We ran PBEsol on gallium(III) oxide (C2/m) and found that its mean distance between the Ga site and its first-shell neighbors is 2.184 Å.
We ran r²SCAN on Ga$_8$N$_4$P$_2$SbAs (Cm) (remark: doubtful: the result may have an error that comes from the set-up or the analysis) and found that its mean distance between the Ga site and its first-shell neighbors is 2.188 Å.
When La$_4$Zn$_4$InGa$_3$ (Pm) is calculated with r²SCAN, the mean distance between the Ga site and its first-shell neighbors is 3.023 Å.
We ran r²SCAN on Ga$_4$N$_2$PAs (P3m1) (remark: doubtful: the result may have an error that comes from the set-up or the analysis) and found that its mean distance between the Ga site and its first-shell neighbors is 2.109 Å.
We ran r²SCAN on Ga4AlN3As2 (Cm) and found that its mean distance between the Ga site and its first-shell neighbors is 2.020 Å.